Calculated properties

[r²SCAN] Y8As4PSe3 (R-3m, no. 166): reflectance (450 nm) = 31 %, reflectance (550 nm) = 24 %, reflectance (633 nm) = 22 %, reflectance (650 nm) = 21 %